Simulation summary

tetragonal Sb<sub>2</sub>O<sub>2</sub>Se in I4/mmm, no. 139 was studied in PBEsol, where its frequency of the lowest Γ-point optical mode (negative values denote imaginary frequencies) equals -50.43 cm^-1.